r²SCAN predicts that B2 YbAg has a reflectance (450 nm) of 56 %, a reflectance (550 nm) of 55 %, a reflectance (633 nm) of 54 % and a reflectance (650 nm) of 57 %.
r2SCAN+rVV10 gives Ba2CdBr6 (space group P21/c) a hole mass (at 6° from c) of 3.2 m_e, a hole mass (at 6° from the normal to the bc plane) of 5.9 m_e and a hole mass (along b) of 9.2 m_e.